Relaxed structures from a DFT study of Ta on B's site in Al7BN8 (Cm)

They can include metastable forms and reference structures, such as a clean host or a free molecule. Learned potentials proposed many of the starting structures, and made any amorphous part.

A periodic cell (Al42B5N48Ta, charge +1, net moment 1 μB), relaxed in DD-RSH-CAM:
96
Lattice="9.7657 0 0.0055 4.8829 -9.1373 0.0027 -0.0177 0 -10.5579" pbc="T T T"
Al 4.996 -6.079 -10.545
N 12.895 -6.094 -10.539
Al 9.88 -3.059 -10.542
N 8.013 -3.045 -10.542
N 3.114 -0.001 -10.5
Al 5.005 -0.001 -10.543
Al 7.351 -7.567 -9.75
N 10.397 -7.585 -9.68
Al 12.262 -7.59 -9.682
Al 2.471 -1.573 -9.743
N 5.515 -1.554 -9.684
Al 7.379 -1.549 -9.685
N 5.479 -7.627 -9.636
Al 2.479 -4.626 -9.648
N 10.364 -4.596 -9.624
N 5.482 -4.542 -9.627
Al 7.362 -4.512 -9.646
N 10.364 -1.511 -9.632
N 8.025 -7.405 -7.967
N 3.148 -1.732 -7.962
Al 4.868 -7.586 -7.875
Al 9.947 -7.524 -7.913
Al 4.937 -4.6 -7.857
Al 9.821 -4.538 -7.854
Al 5.061 -1.616 -7.916
Al 9.754 -1.55 -7.872
N 12.722 -7.503 -7.801
N 3.026 -4.774 -7.795
N 7.911 -4.365 -7.792
N 7.84 -1.636 -7.804
Ta 7.613 -9.126 -7.085
N 5.518 -9.136 -7.017
N 5.53 -6.107 -6.998
N 10.598 -6.054 -6.991
B 12.212 -6.088 -6.99
Al 7.36 -5.952 -6.973
Al 2.478 -3.183 -6.977
N 5.716 -3.085 -6.995
B 7.33 -3.05 -6.993
N 10.414 -3.03 -6.995
N 5.358 -0.001 -6.993
Al 7.316 -0.001 -6.97
N 12.751 -6.095 -5.4
N 7.869 -3.045 -5.403
Al 4.878 -6.098 -5.274
N 8.001 -6.103 -5.253
N 3.119 -3.039 -5.255
Al 9.761 -3.043 -5.272
Al 9.888 -6.085 -5.244
Al 5.006 -3.056 -5.247
Al 0.059 0 -5.231
N 7.944 -0.001 -5.244
N 3.069 -0.006 -5.064
Al 4.948 -0.002 -5.15
N 5.498 -4.602 -4.362
Al 7.378 -4.593 -4.361
Al 2.496 -4.548 -4.363
N 10.381 -4.538 -4.359
N 5.482 -7.597 -4.347
N 10.401 -7.604 -4.327
Al 12.267 -7.629 -4.341
Al 7.361 -7.543 -4.258
Al 2.476 -1.602 -4.259
N 5.52 -1.536 -4.33
Al 7.385 -1.511 -4.344
N 10.363 -1.542 -4.345
Al 4.957 -7.628 -2.561
Al 9.852 -7.588 -2.554
Al 4.965 -4.565 -2.584
Al 9.848 -4.575 -2.581
Al 4.97 -1.552 -2.557
Al 9.84 -1.512 -2.558
N 12.811 -7.747 -2.505
N 7.931 -7.456 -2.46
N 7.929 -4.689 -2.531
N 3.047 -4.451 -2.533
N 3.048 -1.685 -2.462
N 7.929 -1.392 -2.507
N 5.715 -6.088 -1.735
B 7.354 -6.066 -1.713
N 10.442 -6.076 -1.713
Al 12.276 -6.089 -1.703
B 2.471 -3.073 -1.714
N 5.559 -3.064 -1.716
N 10.599 -3.051 -1.731
Al 7.394 -3.05 -1.706
N 0.68 -0.001 -1.712
Al 2.515 -0.002 -1.694
N 5.711 -0.001 -1.738
B 7.35 -0.001 -1.723
N 7.871 -6.042 -0.158
N 2.988 -3.097 -0.159
N 7.886 -0.001 -0.134
Al 9.771 -6.076 -0.012
Al 4.889 -3.063 -0.015
Al 0.014 -0.001 -0.002

A periodic cell (Al42B5N48Ta, net moment 2 μB), relaxed in DD-RSH-CAM:
96
Lattice="9.7657 0 0.0055 4.8829 -9.1373 0.0027 -0.0177 0 -10.5579" pbc="T T T"
Al 0 -0.001 -10.555
Al 4.995 -6.08 -10.541
N 12.894 -6.09 -10.54
Al 9.878 -3.06 -10.539
N 8.011 -3.049 -10.543
N 3.112 -0.001 -10.506
Al 5.003 -0.001 -10.539
Al 7.351 -7.563 -9.732
N 10.41 -7.587 -9.688
Al 12.268 -7.589 -9.675
Al 2.469 -1.577 -9.735
N 5.528 -1.552 -9.691
Al 7.385 -1.55 -9.678
N 5.474 -7.626 -9.636
Al 2.479 -4.621 -9.645
N 10.363 -4.599 -9.624
N 5.481 -4.54 -9.627
Al 7.363 -4.518 -9.642
N 10.358 -1.513 -9.633
N 8.055 -7.349 -8.021
N 3.173 -1.79 -8.025
Al 4.886 -7.603 -7.857
Al 9.92 -7.522 -7.918
Al 4.936 -4.597 -7.854
Al 9.819 -4.543 -7.851
Al 5.038 -1.618 -7.92
Al 9.769 -1.537 -7.855
N 12.728 -7.498 -7.803
N 3.026 -4.782 -7.794
N 7.909 -4.358 -7.79
N 7.844 -1.64 -7.805
N 5.533 -6.102 -6.999
N 10.604 -6.057 -6.992
B 12.214 -6.092 -7
Al 7.367 -5.971 -6.997
Al 2.484 -3.168 -7
N 5.722 -3.082 -6.996
B 7.331 -3.046 -7.002
N 10.416 -3.037 -6.997
N 0.591 -0.001 -7.009
Ta 2.807 -0.001 -7.03
N 5.371 -0.001 -6.996
Al 7.318 -0.001 -6.971
N 12.755 -6.096 -5.398
N 7.873 -3.044 -5.401
Al 4.881 -6.099 -5.279
N 7.997 -6.105 -5.259
Al 9.885 -6.091 -5.252
N 3.114 -3.034 -5.262
Al 5.003 -3.048 -5.255
Al 9.764 -3.041 -5.276
Al 0.057 -0.001 -5.244
N 7.937 -0.001 -5.235
Al 4.934 -0.001 -5.149
N 3.073 -0.001 -4.968
N 5.495 -4.598 -4.365
Al 7.377 -4.591 -4.372
Al 2.494 -4.548 -4.375
N 10.379 -4.541 -4.363
N 5.471 -7.594 -4.34
N 10.404 -7.601 -4.324
Al 12.266 -7.628 -4.342
Al 2.47 -1.601 -4.252
N 5.522 -1.538 -4.327
Al 7.384 -1.511 -4.345
N 10.355 -1.545 -4.338
Al 7.352 -7.539 -4.249
Al 4.952 -7.626 -2.56
Al 9.848 -7.586 -2.556
Al 4.962 -4.565 -2.588
Al 9.845 -4.575 -2.585
Al 4.965 -1.553 -2.559
Al 9.836 -1.513 -2.557
N 12.807 -7.748 -2.501
N 7.926 -7.443 -2.452
N 7.927 -4.683 -2.539
N 3.045 -4.455 -2.541
N 3.043 -1.696 -2.455
N 7.925 -1.391 -2.503
N 5.71 -6.086 -1.734
B 7.355 -6.069 -1.708
N 10.439 -6.074 -1.713
Al 12.274 -6.088 -1.703
B 2.473 -3.07 -1.711
N 5.556 -3.065 -1.716
Al 7.391 -3.05 -1.705
N 10.593 -3.053 -1.731
N 0.678 0 -1.713
Al 2.514 -0.001 -1.693
N 5.706 0 -1.74
B 7.348 -0.001 -1.718
N 7.867 -6.039 -0.169
N 2.984 -3.101 -0.172
N 7.891 -0.001 -0.135
Al 9.768 -6.082 -0.008
Al 4.886 -3.057 -0.011

A periodic cell (Al42B5N48Ta, charge -2, net moment 2 μB), relaxed in DD-RSH-CAM with forces of up to 0.17 eV/Å left:
96
Lattice="9.7657 0 0.0055 4.8829 -9.1373 0.0027 -0.0177 0 -10.5579" pbc="T T T"
N 7.977 -9.128 -10.487
N 7.993 -3.059 -10.532
Al 9.861 -3.044 -10.543
Al 4.984 -0.017 -10.541
N 10.405 -7.593 -9.713
Al 12.269 -7.591 -9.748
Al 7.351 -7.55 -9.731
Al 2.483 -4.62 -9.72
N 10.362 -4.591 -9.651
Al 2.459 -1.559 -9.702
N 5.513 -1.562 -9.675
Al 7.372 -1.566 -9.653
N 5.475 -7.619 -9.641
N 5.485 -4.55 -9.633
Al 7.363 -4.532 -9.642
N 10.347 -1.504 -9.623
N 8.048 -7.343 -8.021
N 3.163 -1.774 -7.986
Al 4.875 -7.592 -7.865
Al 9.916 -7.522 -7.942
N 12.724 -7.514 -7.886
N 3.022 -4.762 -7.882
Al 4.929 -4.607 -7.861
Al 9.821 -4.541 -7.874
Al 5.029 -1.616 -7.905
N 7.91 -4.358 -7.79
N 7.84 -1.643 -7.784
Al 9.764 -1.535 -7.847
B 12.221 -6.087 -7.082
N 5.462 -9.134 -7.011
Ta 7.687 -9.123 -7.006
N 10.257 -9.13 -6.995
Al 12.212 -9.107 -6.96
N 5.526 -6.101 -6.985
N 10.585 -6.053 -7.044
Al 7.359 -5.969 -6.984
Al 2.492 -3.195 -6.986
N 5.72 -3.084 -6.996
B 7.337 -3.041 -6.993
N 10.42 -3.04 -7.003
N 12.726 -6.098 -5.624
N 7.887 -3.037 -5.403
N 8.018 -6.109 -5.261
Al 9.923 -6.092 -5.266
Al 9.787 -3.053 -5.27
Al 4.932 -9.134 -5.239
N 12.815 -9.093 -5.213
Al 4.82 -6.101 -5.234
N 3.118 -3.082 -5.243
Al 5.001 -3.057 -5.249
Al 9.851 -9.128 -5.136
N 3.102 -0.014 -4.966
N 5.503 -7.616 -4.358
N 5.524 -4.586 -4.376
Al 7.392 -4.593 -4.365
N 10.402 -4.549 -4.369
N 10.43 -7.594 -4.329
Al 12.334 -7.488 -4.265
Al 2.562 -4.688 -4.295
N 5.529 -1.542 -4.328
Al 7.393 -1.491 -4.338
N 10.361 -1.545 -4.342
Al 7.37 -7.547 -4.242
Al 2.481 -1.626 -4.243
Al 4.86 -7.571 -2.594
Al 9.893 -7.597 -2.558
Al 4.871 -4.623 -2.616
Al 9.889 -4.566 -2.588
Al 4.949 -1.576 -2.556
Al 9.822 -1.492 -2.555
N 7.956 -4.699 -2.535
N 7.919 -1.468 -2.501
N 12.75 -7.969 -2.405
N 7.956 -7.438 -2.449
N 2.985 -4.229 -2.441
N 3.035 -1.62 -2.443
Al 12.354 -6.088 -1.913
N 5.544 -9.103 -1.721
Al 7.38 -9.098 -1.69
N 5.754 -6.088 -1.73
B 7.374 -6.07 -1.715
N 10.479 -6.074 -1.736
N 5.541 -3.102 -1.726
Al 7.376 -3.095 -1.709
B 2.474 -2.997 -1.691
N 10.563 -3.008 -1.717
N 5.677 -0.05 -1.723
B 7.343 -0.076 -1.7
N 7.894 -6.04 -0.166
N 12.913 -6.091 -0.075
N 2.981 -3.045 -0.134
N 7.884 -0.055 -0.099
Al 4.891 -9.133 -0.005
Al 5.008 -6.082 -0.012
Al 9.798 -6.08 -0.044
Al 4.879 -3.065 -0.02

A periodic cell (Al42B5N48Ta, charge -3, net moment 3 μB), relaxed in DD-RSH-CAM with forces of up to 0.12 eV/Å left:
96
Lattice="9.7657 0 0.0055 4.8829 -9.1373 0.0027 -0.0177 0 -10.5579" pbc="T T T"
Al 4.997 -0.015 -10.551
N 7.994 -3.067 -10.528
Al 9.869 -3.045 -10.539
Al 7.361 -7.627 -9.675
N 10.419 -7.596 -9.715
Al 12.277 -7.588 -9.746
Al 2.482 -4.602 -9.718
N 5.528 -1.558 -9.677
Al 7.382 -1.568 -9.65
N 5.464 -7.616 -9.647
Al 7.364 -4.55 -9.642
N 10.357 -4.598 -9.649
N 5.481 -4.543 -9.632
Al 2.475 -1.477 -9.634
N 10.335 -1.508 -9.625
N 8.091 -7.235 -8.027
N 3.211 -1.885 -7.977
Al 4.88 -7.594 -7.867
Al 9.917 -7.519 -7.943
N 12.728 -7.516 -7.884
N 3.024 -4.788 -7.878
Al 4.928 -4.6 -7.86
Al 9.82 -4.548 -7.87
Al 5.032 -1.618 -7.905
N 7.911 -4.335 -7.785
N 7.844 -1.643 -7.779
Al 9.77 -1.534 -7.848
Ta 7.622 -9.126 -7.134
B 12.228 -6.096 -7.083
N 5.415 -9.133 -6.992
N 10.272 -9.13 -7.001
Al 12.218 -9.107 -6.959
N 5.532 -6.097 -6.985
N 10.598 -6.055 -7.039
Al 7.369 -5.943 -6.977
Al 2.501 -3.226 -6.972
N 5.734 -3.084 -6.99
B 7.341 -3.037 -6.996
N 10.424 -3.046 -6.998
N 12.732 -6.107 -5.622
N 7.892 -3.032 -5.392
N 8.017 -6.091 -5.252
Al 9.921 -6.091 -5.268
Al 9.789 -3.053 -5.266
Al 4.924 -9.134 -5.225
Al 9.815 -9.129 -5.16
N 12.809 -9.092 -5.204
Al 4.824 -6.1 -5.236
N 3.117 -3.106 -5.225
Al 4.998 -3.059 -5.25
N 3.086 -0.016 -4.977
N 5.499 -7.61 -4.354
N 5.524 -4.585 -4.368
Al 7.393 -4.587 -4.354
N 10.403 -4.552 -4.362
Al 7.374 -7.555 -4.266
N 10.422 -7.599 -4.337
Al 12.326 -7.487 -4.264
Al 2.564 -4.701 -4.277
Al 2.487 -1.619 -4.263
N 5.52 -1.539 -4.335
Al 7.384 -1.488 -4.337
N 10.36 -1.548 -4.338
Al 4.865 -7.572 -2.591
Al 9.88 -7.599 -2.566
Al 4.868 -4.616 -2.608
Al 9.883 -4.566 -2.582
Al 4.94 -1.571 -2.562
Al 9.823 -1.497 -2.554
N 7.947 -7.426 -2.471
N 7.953 -4.69 -2.529
N 3.029 -1.631 -2.462
N 7.919 -1.468 -2.502
N 12.756 -7.965 -2.406
N 2.985 -4.23 -2.423
Al 12.348 -6.086 -1.907
N 5.544 -9.105 -1.726
Al 7.385 -9.099 -1.724
N 5.746 -6.086 -1.731
B 7.37 -6.081 -1.706
N 10.47 -6.08 -1.733
N 5.535 -3.094 -1.722
Al 7.374 -3.092 -1.701
B 2.477 -2.989 -1.679
N 10.558 -3.01 -1.716
B 7.345 -0.073 -1.704
N 5.69 -0.049 -1.735
N 7.877 -6.065 -0.167
N 12.913 -6.082 -0.072
N 2.964 -3.013 -0.124
N 7.889 -0.055 -0.103
Al 4.895 -9.135 -0.003
N 8.035 -9.125 -0.015
Al 5.013 -6.08 -0.009
Al 9.779 -6.094 -0.037
Al 4.861 -3.049 -0.011

A periodic cell (Al42B5N48Ta, charge -4, net moment 2 μB), relaxed in DD-RSH-CAM with forces of up to 0.24 eV/Å left:
96
Lattice="9.7657 0 0.0055 4.8829 -9.1373 0.0027 -0.0177 0 -10.5579" pbc="T T T"
N 3.075 -0.001 -10.467
Al 4.963 -0.002 -10.538
Al 7.337 -7.569 -9.686
N 10.386 -7.585 -9.691
Al 12.252 -7.575 -9.711
Al 2.478 -4.605 -9.707
N 5.479 -4.557 -9.65
Al 7.361 -4.534 -9.704
Al 2.454 -1.571 -9.69
N 5.503 -1.555 -9.694
Al 7.37 -1.563 -9.716
N 5.462 -7.627 -9.62
N 10.362 -4.582 -9.649
N 10.345 -1.512 -9.62
N 8.03 -7.361 -7.972
N 3.15 -1.778 -7.976
Al 9.899 -7.527 -7.92
N 12.716 -7.514 -7.861
N 3.019 -4.762 -7.876
Al 4.927 -4.607 -7.874
Al 9.81 -4.534 -7.872
N 7.902 -4.378 -7.874
Al 5.018 -1.614 -7.923
N 7.833 -1.623 -7.865
Al 4.867 -7.591 -7.844
Al 9.751 -1.548 -7.844
B 12.222 -6.098 -7.079
B 7.342 -3.04 -7.083
N 5.526 -6.095 -6.979
N 10.578 -6.055 -7.043
Al 7.363 -5.938 -6.957
Al 2.481 -3.2 -6.963
N 5.697 -3.085 -7.046
N 10.411 -3.045 -6.981
N 0.566 -0.002 -7.012
Ta 2.796 -0.001 -6.969
N 5.378 -0.001 -6.989
Al 7.34 -0.001 -6.943
N 12.732 -6.109 -5.634
N 7.853 -3.029 -5.641
Al 9.925 -6.082 -5.256
Al 5.044 -3.058 -5.259
Al 4.828 -6.088 -5.207
N 8.027 -6.056 -5.232
N 3.146 -3.082 -5.236
Al 9.714 -3.053 -5.21
Al 0.045 -0.002 -5.231
N 7.931 -0.002 -5.182
Al 5.01 -0.001 -5.117
N 3.138 0 -4.944
N 5.517 -7.618 -4.355
N 5.557 -4.576 -4.376
N 10.44 -4.562 -4.374
N 10.399 -1.525 -4.353
N 10.438 -7.587 -4.319
Al 12.344 -7.497 -4.256
Al 2.584 -4.703 -4.28
Al 7.465 -4.433 -4.276
N 5.557 -1.552 -4.322
Al 7.462 -1.646 -4.257
Al 7.386 -7.513 -4.227
Al 2.503 -1.625 -4.231
Al 4.863 -7.593 -2.584
Al 4.909 -4.623 -2.62
Al 9.794 -4.52 -2.617
Al 4.992 -1.565 -2.551
Al 9.749 -1.542 -2.58
Al 9.877 -7.577 -2.547
N 12.745 -7.874 -2.371
N 7.948 -7.504 -2.426
N 7.9 -4.905 -2.42
N 3.016 -4.233 -2.423
N 3.061 -1.635 -2.431
N 7.868 -1.262 -2.372
Al 12.333 -6.049 -1.893
Al 7.449 -3.089 -1.899
N 5.53 -9.136 -1.72
N 5.718 -6.133 -1.705
B 7.369 -6.137 -1.679
N 10.46 -6.04 -1.737
N 5.575 -3.1 -1.741
B 2.484 -3.002 -1.684
N 10.598 -3.007 -1.704
Al 2.483 0 -1.685
N 5.651 -0.003 -1.704
B 7.354 0 -1.666
N 7.883 -6.093 -0.117
N 3 -3.046 -0.121
N 7.878 0.001 -0.056
Al 4.986 -6.096 -0.002
Al 9.785 -6.072 -0.044
N 12.891 -6.08 -0.044
Al 4.902 -3.068 -0.048
N 8.007 -3.059 -0.047
Al 9.867 -3.044 -0.001
Al 9.762 0 0

A periodic cell (Al42B5N48Ta, charge -1, net moment 1 μB), relaxed in DD-RSH-CAM:
96
Lattice="9.7657 0 0.0055 4.8829 -9.1373 0.0027 -0.0177 0 -10.5579" pbc="T T T"
Al -0.002 -0.001 -10.554
Al 4.993 -6.074 -10.541
N 12.89 -6.08 -10.539
N 8.007 -3.059 -10.542
Al 9.875 -3.066 -10.538
N 3.132 -0.001 -10.536
Al 5.01 -0.001 -10.537
Al 7.337 -7.609 -9.688
N 10.428 -7.588 -9.692
Al 12.28 -7.586 -9.671
N 5.546 -1.551 -9.695
Al 7.397 -1.553 -9.674
Al 2.455 -1.531 -9.692
N 5.452 -7.619 -9.644
Al 2.476 -4.607 -9.642
N 10.357 -4.605 -9.624
N 5.474 -4.534 -9.627
Al 7.359 -4.531 -9.64
N 10.336 -1.521 -9.641
N 8.098 -7.269 -8.037
N 3.216 -1.869 -8.04
Al 4.903 -7.617 -7.853
Al 9.933 -7.522 -7.92
Al 4.936 -4.592 -7.852
Al 5.049 -1.616 -7.923
Al 9.785 -1.524 -7.851
N 12.739 -7.492 -7.799
N 3.029 -4.792 -7.79
Al 9.819 -4.549 -7.848
N 7.912 -4.347 -7.787
N 7.854 -1.647 -7.801
Ta 2.868 -0.002 -7.124
N 5.536 -6.1 -6.998
N 10.619 -6.057 -6.989
B 12.221 -6.095 -7.002
Al 7.372 -5.961 -6.992
Al 2.489 -3.178 -6.996
N 5.735 -3.083 -6.993
B 7.337 -3.044 -7.006
N 10.418 -3.04 -6.995
N 0.58 -0.002 -6.993
N 5.411 0 -7.004
Al 7.335 -0.001 -6.971
N 12.758 -6.098 -5.39
N 7.875 -3.041 -5.393
Al 4.881 -6.098 -5.278
N 7.994 -6.096 -5.252
Al 9.882 -6.097 -5.256
N 3.111 -3.043 -5.255
Al 4.998 -3.042 -5.259
Al 9.763 -3.041 -5.275
Al 0.072 -0.001 -5.24
Al 4.889 -0.002 -5.178
N 7.945 -0.001 -5.228
N 3.045 0 -4.951
Al 2.492 -4.552 -4.37
N 5.493 -4.592 -4.364
Al 7.375 -4.587 -4.368
N 10.376 -4.547 -4.36
N 5.462 -7.586 -4.333
N 10.398 -7.609 -4.332
Al 12.261 -7.633 -4.344
Al 7.345 -7.547 -4.259
Al 2.463 -1.592 -4.261
N 10.346 -1.553 -4.33
N 5.515 -1.531 -4.335
Al 7.378 -1.506 -4.347
Al 4.948 -7.624 -2.557
Al 9.839 -7.589 -2.564
Al 4.955 -4.564 -2.587
Al 9.838 -4.576 -2.584
Al 4.956 -1.55 -2.567
Al 9.831 -1.516 -2.554
N 12.802 -7.747 -2.498
N 7.919 -7.433 -2.457
N 7.922 -4.678 -2.535
N 3.04 -4.46 -2.538
N 3.036 -1.705 -2.46
N 7.92 -1.392 -2.501
N 5.702 -6.083 -1.733
B 7.354 -6.08 -1.7
N 10.43 -6.077 -1.712
Al 12.265 -6.089 -1.698
B 2.472 -3.06 -1.703
N 5.547 -3.062 -1.715
N 10.586 -3.056 -1.73
Al 7.383 -3.05 -1.701
N 0.676 -0.001 -1.715
Al 2.515 0 -1.705
N 5.708 -0.001 -1.745
B 7.344 0 -1.719
N 7.853 -6.058 -0.165
N 2.97 -3.082 -0.169
N 7.893 -0.001 -0.139
Al 9.754 -6.096 -0.002
Al 4.871 -3.044 -0.005

A periodic cell (Al42B5N48Ta, charge -1, net moment 3 μB), relaxed in DD-RSH-CAM:
96
Lattice="9.7657 0 0.0055 4.8829 -9.1373 0.0027 -0.0177 0 -10.5579" pbc="T T T"
Al 0.004 -0.001 -10.555
Al 5.003 -6.078 -10.538
N 12.896 -6.081 -10.536
N 8.013 -3.058 -10.539
Al 9.885 -3.061 -10.536
Al 5.017 -0.001 -10.549
Al 7.363 -7.646 -9.671
N 10.426 -7.591 -9.69
Al 12.278 -7.586 -9.673
Al 7.394 -1.554 -9.676
Al 2.48 -1.494 -9.674
N 5.543 -1.548 -9.693
N 5.461 -7.624 -9.639
Al 2.478 -4.604 -9.645
N 10.357 -4.606 -9.623
N 5.475 -4.533 -9.625
Al 7.361 -4.535 -9.642
N 10.345 -1.516 -9.637
N 8.098 -7.237 -8.023
N 3.215 -1.901 -8.025
Al 4.893 -7.604 -7.858
Al 9.92 -7.522 -7.92
Al 4.933 -4.59 -7.851
Al 5.037 -1.617 -7.922
Al 9.776 -1.536 -7.855
N 12.732 -7.499 -7.798
N 3.026 -4.807 -7.789
Al 9.816 -4.55 -7.848
N 7.909 -4.333 -7.786
N 7.849 -1.639 -7.801
Ta 2.746 -0.001 -7.155
N 5.535 -6.097 -6.994
N 10.617 -6.06 -6.987
B 12.217 -6.1 -7.006
Al 7.372 -5.942 -6.984
Al 2.489 -3.198 -6.987
N 5.733 -3.079 -6.991
B 7.334 -3.039 -7.009
N 10.418 -3.042 -6.992
N 0.552 -0.001 -6.992
N 5.384 -0.001 -7
Al 7.322 -0.001 -6.97
N 12.758 -6.101 -5.386
N 7.875 -3.038 -5.389
Al 4.881 -6.098 -5.274
Al 9.884 -6.091 -5.253
N 3.115 -3.053 -5.252
Al 5.001 -3.048 -5.256
Al 9.764 -3.041 -5.271
N 7.998 -6.087 -5.249
Al 0.054 -0.001 -5.23
Al 4.901 -0.001 -5.172
N 7.935 -0.001 -5.229
N 3.06 -0.001 -4.976
Al 2.496 -4.555 -4.362
N 5.498 -4.595 -4.36
Al 7.379 -4.584 -4.359
N 10.38 -4.544 -4.357
N 5.472 -7.59 -4.338
N 10.399 -7.605 -4.331
Al 12.26 -7.631 -4.34
Al 7.359 -7.545 -4.269
Al 2.476 -1.595 -4.272
N 5.516 -1.534 -4.334
Al 7.378 -1.509 -4.342
N 10.356 -1.548 -4.336
Al 4.954 -7.623 -2.559
Al 9.838 -7.589 -2.563
Al 4.958 -4.564 -2.582
Al 9.841 -4.575 -2.579
Al 4.955 -1.55 -2.566
Al 9.838 -1.516 -2.557
N 12.808 -7.747 -2.499
N 7.919 -7.428 -2.469
N 7.927 -4.673 -2.531
N 3.045 -4.466 -2.534
N 3.035 -1.711 -2.472
N 7.927 -1.393 -2.502
N 5.717 0 -1.751
N 5.704 -6.084 -1.733
B 7.356 -6.085 -1.697
N 10.432 -6.079 -1.709
Al 12.269 -6.09 -1.694
B 2.473 -3.055 -1.7
N 5.549 -3.059 -1.712
N 10.587 -3.054 -1.73
Al 7.386 -3.049 -1.697
N 0.678 0 -1.719
Al 2.517 -0.001 -1.73
B 7.351 -0.001 -1.722
N 7.85 -6.067 -0.166
N 2.967 -3.073 -0.169
N 7.897 -0.002 -0.14
Al 9.749 -6.098 0
Al 4.867 -3.042 -0.003
N 3.171 -0.001 -0.034
